- fcc silver, (110)-oriented surface, 5.7 Å film: SCC-DFTB (tight binding) computed electronic band gap 0.00 eV [expt.: bulk Ag (Fm-3m): band gap = 0 eV (a metal, no gap)]
- K<sub>6</sub>Si<sub>2</sub>O<sub>7</sub> (P2<sub>1</sub>/c), V<sub>O</sub>[0] (site 4 of 4), 30-atom cell: DFT-r2SCAN average outward breathing displacement of the defect's nearest neighbours -0.121 angstrom, maximum host-atom displacement 0.124 angstrom
- HfTi<sub>3</sub>O<sub>8</sub> (Amm2): DFT-r2SCAN volume per atom 11.1 A^3/atom
- VMn2Si (Fm-3m), (110) surface, 7.9 Å film: DFT-PBE (remark: doubtful) near-Fermi-level density of states (DOS, window half-width ≈ 0.2 eV) 0.654 states/eV per atom, electron spin polarization in an energy window around E<sub>F</sub> -30.18 %, max. atomic spin moment m<sub>s</sub> 2.007 Bohr magnetons
- AuIn<sub>4</sub> (Ccce), (110)-oriented surface, 5.7 Å film: DFT-PBE work function Φ 4.03 eV
- FeCoNi (Imm2), (100)-oriented surface, 3.7 Å film: RPBE near-Fermi-level density of states (DOS, window half-width ≈ 0.2 eV) 1.313 states/eV per atom, electron spin polarization in an energy window around E<sub>F</sub> -72.17 %, max. atomic spin moment m<sub>s</sub> 3.036 Bohr magnetons
- TiGaO<sub>3</sub> (R3c): revTPSS (remark: doubtful: it includes the strain energy of another functional's geometry) excess enthalpy over a mechanical mixture of R-3c Ga<sub>2</sub>O<sub>3</sub> and R-3c Ti<sub>2</sub>O<sub>3</sub> 117.6 meV per atom
- zirconium nitride (ZrN), (10-10)-oriented film, about 8 Å thick, with Ta for the outermost Zr: DFT-PBE (remark: doubtful) near-Fermi-level density of states (DOS, window half-width ≈ 0.2 eV) 0.318 states/eV per atom
- NiAs-type chromium monotelluride, (10-10)-oriented surface, 7.1 Å film: DFT-PBE max. atomic spin moment m<sub>s</sub> 3.718 Bohr magnetons
- Cd4SSe2Te (P3m1), neutral Cd vacancy (next to 3 Se and 1 Te), 32-atom cell, from the pure elements: DFT-PBE (remark: doubtful) energy of formation 2.70 eV
- Mn2FeSSe2 (P3m1), neutral Se vacancy (next to 3 Fe and 3 Mn), 24-atom cell: TPSS near-Fermi-level density of states (DOS, window half-width ≈ 0.4 eV) 0.657 states/eV per atom, electron spin polarization in an energy window around E<sub>F</sub> -4.30 %, total magnetic moment per cell 39.48 Bohr magnetons, max. atomic spin moment m<sub>s</sub> 3.896 Bohr magnetons
- alpha-PbO2-type tin dioxide (Pbcn), (001)-oriented surface, 7.9 Å film: MACE-MPA-0 (machine-learned potential) surface formation energy 1.40 J/m^2